Task: estimate the HSE06 result for a C atom (bonded to 1 H at 1.09 Å and 3 Si at 1.86 to 1.87 Å; 0.8 Å into the 4H-SiC from the interface at the C face (000-1) of 4H-SiC) in a stack of SiO2 on the polar faces of 4H-SiC (model 2) (remark: one small model of the interface).
Answer: q_IAO(C) in the ground state -1.00 e